DFT results

Compound, Symmetry, Case, Theory, Maximum long-time d-shell magnetic moment in the paramagnetic phase [μ_B], Largest instantaneous d-shell moment m_inst [μ_B]
Co5Si3, P63/mcm, "neutral Co vacancy (15-fold site), 32-atom cell", PBEsol+DMFT, 0.404, 1.412
rhombohedral Fe3 Mg2 Sn1, R-3m, -, PBEsol+DMFT, 1.700, 2.258